Simulation summary

## amorphous InGaZnO4 (cooled at 270 K/ps), H atom (of a hydroxyl; nearest O at 1.027 and 1.53 Å; its O has Zn at 2.09 Å (which has 4 O), In at 2.18 Å (5 O), In at 2.23 Å (5 O)) at interstitial H (charge +1; as a hydroxyl; nearest metals In at 2.4 Å, In at 2.6 Å, Zn at 2.8 Å, Zn at 2.8 Å and Ga at 2.8 Å)
HSE06 on r2SCAN geometries results
remark: such values missed their lab check, which had only other elements; a learned potential made the glass
quadrupolar coupling C_Q(²H): 0.141 MHz
quadrupolar asymmetry parameter ηQ: 0.09